| crystal | system | method | remark | result |
|---|---|---|---|---|
| substrate-free Hf₀.₅Zr₀.₅O₂ film 8 cation layers thick, cut parallel to the (100) plane of the tetragonal P42/nmc crystal | indices defined for lattice constants 3.6, 3.6, 5.2 Å, hafnium and zirconium occupying alternate planes, double-sided adsorption with 1 HF per side in a 37 Å² cell | LDA on r2SCAN+rVV10 geometries | not checked against measurements; it may have no barrier to the lower form; only metastable | surface energy γ (mean of both faces, relative to the crystal and free HF at 0 K) 0.51 J m⁻²; total energy referenced to the bulk monoclinic (P21/c) crystal and isolated HF molecules at T = 0 K 231.8 meV per cation |
| unsupported ultrathin film of rutile-phase GeO₂ (P42/mnm) consisting of 6 cation planes parallel to (101) | 2×1 surface unit cell, area 46 Å², HF adsorbed on both sides, 2 on each | PBEsol on r2SCAN+rVV10 geometries | not checked against measurements | surface energy γ (mean of both faces, relative to the crystal and free HF at 0 K) 0.35 J m⁻²; total energy minus the energies of bulk rutile (P42/mnm) and isolated HF at 0 K 85.4 meV per cation; total-energy change on adsorption per HF added to the pristine slab (negative if stabilizing) -1.811 eV |
| unsupported (110) nanosheet of 4 cation layers taken from the Pbcn polymorph of TiO₂ (isostructural with α-PbO₂) | indices for (a, b, c) = (4.5, 5.5, 4.9) Å, 2 H₂O(ads) per 35 Å² on each side | r2SCAN+rVV10 | this method missed its lab check | surface energy γ (mean of both faces, relative to the crystal and free H2O at 0 K) -0.06 J m⁻²; total-energy change on adsorption per H₂O added to the pristine slab (negative if stabilizing) -1.582 eV |
| substrate-free HfO₂ film 6 cation layers thick, cut parallel to the (110) plane of the tetragonal P42/nmc crystal | indices for (a, b, c) = (3.6, 3.6, 5.2) Å, 2 NH₃(ads) per 26 Å² on each side | LDA on r2SCAN+rVV10 geometries | not checked against measurements; it may have no barrier to the lower form; only metastable | surface energy γ (mean of both faces, relative to the crystal and free NH3 at 0 K) 0.50 J m⁻²; total energy referenced to the bulk monoclinic (P21/c) crystal and isolated NH₃ molecules at T = 0 K 250.6 meV per cation |